First-principles data

Pb3HfSn2O9 (Cmmm, orthorhombic) / r2SCAN (remark: doubtful) / electron effective mass: 0.32 m0
ordered PbZr0.5Ti0.5O3 (P4/mmm, tetragonal), at 3 GPa / PBE (remark: doubtful) / electron effective mass: 0.78 m0
ordered PbHf0.5Zr0.5O3 (R3m, rhombohedral) / vdW-DF-cx / electron effective mass: 0.36 m0
ordered Sn0.5Si0.5O2 (P2, monoclinic), +0.8% (010) biaxial strain / r2SCAN / electron effective mass: 0.48 m0
BaSr2Sn3O9 (P4/mmm), -1.5% biaxial strain in the (001) plane / PBE / electron effective mass: 0.19 m0
ordered Ba0.5Sr0.5Hf0.5Ti0.5O3 (F-43m, cubic) / PBE / electron effective mass: 0.66 m0
ordered Ge1.5Si1.5N4 (Pm, monoclinic), -2.25% [010] uniaxial strain / PBEsol / electron effective mass: 0.39 m0
β-Ge3N4 (P63/m), -1.5% uniaxial strain along [0001] / PBE / electron effective mass: 0.22 m0
cubic SrSnO3 (Pm-3m) / r²SCAN+SOC / electron effective mass: 0.22 m0
BaCdAsF (P4/nmm, tetragonal) / PBEsol / electron effective mass: 0.24 m0
MnGa2O4 (Fd-3m, cubic) / PBEsol / electron effective mass: 0.25 m0
Li4AgCl5 (R-3m, rhombohedral), ε = +2% along [11-20], all other strain components zero / LDA / electron effective mass: 0.61 m0
NaYS2 (R-3m) / PBE / electron effective mass: 0.57 m0
PbZn2SeTe2 (Imm2) / LDA (remark: doubtful) / electron effective mass: 0.25 m0
Ga4Te3Se (P3m1), +1% uniaxial strain along [0001] / PBE+D3(BJ) (remark: doubtful) / electron effective mass: 0.27 m0
ordered Sn0.25Ge0.5Si0.25O2 (Pmmm, orthorhombic) / PBE / electron effective mass: 0.23 m0